compound, symmetry, case, functional, remark, vacuum work function [eV]
Ni2AgIn2, P3m1, "(11-20) surface, 6.4 Å film", PBEsol, -, 4.5
W3RuIr2, P4/mmm, "(101) surface, 10.7 Å film", LDA, -, 4.5
intermetallic VFe2Pt2(001) surface, C2/m, 8.5 Å thick layer, r²SCAN, doubtful, 4.7
Ni2HfGe2, I4/mmm, "(100) surface, 7.6 Å film", TASK, doubtful, 4.4
intermetallic Ti4IrCo(110) surface, P4/mmm, 8.5 Å thick layer, r2SCAN+rVV10, -, 4.2
HfS2Te2Zr, P2/m, "2D form, layer count 1", MS0, doubtful, 5.1
intermetallic Ca2LaAu2, -, "slab cut parallel to the (101) plane, thickness t ≈ 8 Å (ordered-cell indices), Mg substitution at the outermost Ca sites", HSE06, -, 3.1
LaNiGe2, Cmcm, "(001) surface, 6.3 Å film", LDA, -, 3.9
Br2Cl4Rb2V(100) surface, I4/mmm, 10.6 Å thick layer, PBEsol, -, 5.6
titanium rhodium nickel boride (Ti2Rh4Ni2B), I4/mmm, "(101) slab, 17.7 Å thick layer", HSE06, -, 5.2
intermetallic Ti3CuGa3(100) surface, C2/m, 9.8 Å thick layer, r²SCAN, -, 3.9
intermetallic Ti4AuZn(110) surface, P4/mmm, 8.5 Å thick layer, BLYP, -, 3.1